amorphous InGaZnO4, Zn atom (bonded to 4 O; 3.39 Å from the defect) at an O vacancy holding one H (charge -1; as H on metal; the missing O was bonded to 2 Ga and 1 Zn; nearest metals Ga at 1.9 Å, Zn at 2.1 Å, Ga at 2.7 Å, Ga at 3.1 Å and Zn at 3.4 Å)
functional: r²SCAN
remark: such values missed their lab check; a learned potential made the glass; it may ionize in a larger cell; metals trap two of the electrons, and in HSE06 such forms are almost never as stable as charge +1
C_Q(⁶⁷Zn): 26.1 MHz
asymmetry ηQ of the quadrupole coupling tensor: 0.43

TiSi(210) surface reaction SiHBr2* → SiBr2* + H* (Si-terminated slab, cell edges b < c < a)
functional: optB88-vdW//rev-vdW-DF2
remark: the same calculation in rev-vdW-DF2 missed its lab check
reaction barrier measured from the adsorbed reactant: 0.69 eV